Task: estimate the RPBE + transition-state theory with r²SCAN vibrations result for Al$_{\mathrm{i}}$ in trigonal Al$_{3}$Pd$_{2}$ (P$\bar{3}$m1, #164) (remark: the same calculation in r2SCAN missed its lab check on diffusion in compounds).
Answer: lg D of the migrating defect in the [001] direction (c axis), D in cm² s⁻¹, 300 °C -5.7

Task: estimate the r²SCAN + transition-state theory with r²SCAN vibrations result for the Al vacancy on Al-terminated D022 Al3Hf(112) (top atoms shifted to the lowest form found in the cut's own cell) (remark: this method missed its lab check on pure metals' adatoms; its lowest form is Hf vacancy plus Hf on Al's site).
Answer: log10[D$_{d}$ (cm²/s)] along [11$\bar{1}$] at T = 300 °C -17.7, log10 of the surface diffusion coefficient for mass transport times layer thickness, δD_s in cm³/s, at 100 °C along [11$\bar{1}$] for the stoichiometric crystal -48.1, log10 of the surface diffusion coefficient for mass transport times layer thickness, δD_s in cm³/s, at 300 °C along [11$\bar{1}$] for the stoichiometric crystal -34.0 and log10 of the surface diffusion coefficient for mass transport times layer thickness, δD_s in cm³/s, at 400 °C along [11$\bar{1}$] for the stoichiometric crystal -30.1

Q: What does PBEsol + transition-state theory with r²SCAN vibrations give for Ru–Al vacancy pair in tetragonal Al$_{3}$Ru$_{2}$ (I4/mmm, #139) (remark: the same calculation in r2SCAN missed its lab check on diffusion in compounds; uses lower magnetic states in which it wasn't relaxed)?
A: The log10 of the basal-plane defect diffusion coefficient in cm²/s at 300 °C is -16.3.

Q: What does RPBE + transition-state theory with r²SCAN vibrations give for Si vacancy in HfSi2 (Cmcm) (remark: the same calculation in r2SCAN missed its lab check on diffusion in compounds)?
A: The lg D of the migrating defect in the [001] direction (c axis), D in cm² s⁻¹, 300 °C is -5.6.

Task: estimate the r²SCAN + transition-state theory with r²SCAN vibrations result for the Al atom adsorbed on Lu-terminated C15-Al$_{2}$Lu(100) (unreconstructed, termination with the lowest surface energy) (remark: this method missed its lab check on pure metals' adatoms; uses lower magnetic states in which it wasn't relaxed; this ideal face wouldn't be stable in equilibrium).
Answer: log₁₀ defect diffusivity (cm²/s) at 300 °C along the slower of two perpendicular in-plane axes -10.6

Task: estimate the r²SCAN + transition-state theory with r²SCAN vibrations result for V$_{\mathrm{Mo}}$ in cubic AlMo$_{3}$ (Pm$\bar{3}$n, #223) (remark: this method missed its lab check on diffusion in compounds).
Answer: log10 of the defect diffusion coefficient in cm²/s at 300 °C -15.8

Task: estimate the PBEsol + transition-state theory with r²SCAN vibrations result for the Si vacancy on Pt-terminated I4/mmm Pt2Si(101) (unreconstructed, termination with the lowest surface energy) (remark: the same calculation in r2SCAN missed its lab check on pure metals' adatoms; a lower path may exist; this ideal face wouldn't be stable in equilibrium).
Answer: log10 of the defect diffusion coefficient in cm²/s at 300 °C perpendicular to [010] -20.8, log10 of the surface mass-transport diffusivity δD (cm³/s) at 100 °C across [010], stoichiometric crystal -64.2, log10 of the surface mass-transport diffusivity δD (cm³/s) at 300 °C across [010], stoichiometric crystal -44.1 and log10 of the surface mass-transport diffusivity δD (cm³/s) at 400 °C across [010], stoichiometric crystal -38.6

Q: What does PBEsol + transition-state theory with r²SCAN vibrations give for Al on Ni's site paired with one Ni vacancy in Ni5Al3 (Cmmm) (with the a axis shorter than b) (remark: the same calculation in r2SCAN missed its lab check on diffusion in compounds)?
A: The lg D of the migrating defect in the [001] direction (c axis), D in cm² s⁻¹, 300 °C is -18.4.